HSE06+D3 run on Pd2Se3 in Cmcm, nanosheet, 2 monolayers finished: average nearest-neighbor distance = 2.413 angstrom, geometric thickness (center to center of the outermost atoms) = 10.24 angstrom, mean interlayer distance = 6.436 angstrom
r2SCAN run on HfCoSi in I4/mmm, (100) surface, 7.4 Å film finished: average nearest-neighbor distance = 2.406 angstrom, geometric slab thickness excluding atomic radii = 5.949 angstrom, minimum interatomic distance = 2.291 angstrom
HSE06 run on ordered In0.5Al0.5As0.5Sb0.5 in Pmn2_1, (100) facet, 19.5 Å slab finished: average nearest-neighbor distance = 2.545 angstrom, geometric slab thickness excluding atomic radii = 17.88 angstrom, minimum interatomic distance = 2.399 angstrom
r2SCAN run on BaIrCu in C2/m, (100) facet, 10.6 Å slab finished: average nearest-neighbor distance = 2.685 angstrom, geometric slab thickness excluding atomic radii = 8.818 angstrom, minimum interatomic distance = 2.455 angstrom
r2SCAN+D3(BJ) run on HfTeSe4 in C2/m, nanosheet, 2 monolayers finished: average nearest-neighbor distance = 2.700 angstrom, geometric thickness (center to center of the outermost atoms) = 9.356 angstrom, mean interlayer distance = 6.161 angstrom
HSE06 run on CaHfV2O8 in I-4m2, (100) facet, 3.5 Å slab finished: average nearest-neighbor distance = 1.779 angstrom, geometric slab thickness excluding atomic radii = 2.560 angstrom, minimum interatomic distance = 1.639 angstrom
PBEsol run on CaPdIn2, (001) film, about 8 Å thick, with Al for the outermost In finished: average nearest-neighbor distance = 2.649 angstrom, geometric thickness (center to center of the outermost atoms) = 6.122 angstrom, nearest-neighbor distance between a substituted site and the rest of the film = 2.510 angstrom
r2SCAN run on PtNiF2 in R-3m, (11-20) facet, 4.2 Å slab finished: average nearest-neighbor distance = 2.040 angstrom, geometric slab thickness excluding atomic radii = 3.074 angstrom, minimum interatomic distance = 1.842 angstrom